First-principles data

Task: estimate the r²SCAN result for EuMoO4 (I41/a).
Answer: magnetic moment 1.17 Bohr magnetons per atom

Q: What does r²SCAN+U give for Ca1 Cr1 O4 Y1 (Cmc2_1, no. 36)?
A: The ρ is 4.84 g/cm³ and the ΔE vs. competing phases is 57 meV/atom.

Task: estimate the r²SCAN result for Ag1 Co1 Cs3 O4 (P1, no. 1).
Answer: magnetic moment 0.00 Bohr magnetons per atom

Q: What does PBE linear response, mean field give for As2 Mn2 Y1 (P-3m1, no. 164) (transition: Néel)?
A: The mean-field Néel temperature T_N from linear-response theory is 735 K.

Task: estimate the r²SCAN result for AgInTe2 (I41/amd).
Answer: ρ 7.26 g/cm³, ΔE vs. competing phases 124 meV/atom, atomisation energy per atom 2.70 eV per atom and N(E_F) 0.37 per eV per atom
Measurements on AgInTe2 (I-42d) find a cohesive energy of 2.68 eV per atom (mass spectrometry). Measurements on AgInTe2 (chalcopyrite, I-42d) find a density of 6.12 g/cm³ (X-ray).

Q: What does r²SCAN give for LiSc2Ga (Fm-3m) (element: Li)?
A: The mean Li extraction potential from full to zero Li content is 0.49 V and the energy above hull after full Li removal is 211 meV/atom.

Q: What does HSE06+D3 give for BiTeI (P3m1)?
A: The calculated energy band gap is 1.56 eV.
Measurements on it find an optical gap of 0.39 eV (295 K, absorption).

Task: estimate the HSE06 result for As1 O3 Sb1 (P2_1/c, no. 14).
Answer: calculated energy band gap 4.35 eV

Task: estimate the PBEsol+DMFT at 600 K result for Ga1 La2 Mn1 O6 (P2_1/c, no. 14) (double counting: following, kelvin: 600).
Answer: magnetic-ion contribution to the states at the poorer edge of that gap 65 %

Q: What does r²SCAN give for Li1 Mn3 O4 (Immm, no. 71)?
A: The formation enthalpy is -2.03 eV per atom.

Q: What does GGA-PBE give for B10 Cr4 Si2 V3 (Cmmm, no. 65)?
A: The formation enthalpy is -0.58 eV per atom.

Q: What does GGA-PBE give for Al1 V3 (Fm-3m, no. 225)?
A: The cell volume per atom is 14.1 Å3/atom.